| Compound | Method | Remark | Optical relative permittivity ε_opt | Relative permittivity ε_r (static) |
|---|---|---|---|---|
| a-Ca0.4Si0.38Al0.22O0.86N0.42 | r2SCAN+rVV10 | a learned potential made the glass | 3.19 | 10.1 |
| a-HfO2-SiO2 (molar ratio 72:28) | r2SCAN+rVV10 | a learned potential made the glass | 3.75 | 13.7 |
| a-SnO2-ZnO (molar ratio 51:49) | r2SCAN+rVV10 | a learned potential made the glass | 4.27 | 14.1 |
| amorphous Si78B12Al10 oxide | r2SCAN+rVV10 | a learned potential made the glass; the cells have voids | 2.18 | 3.97 |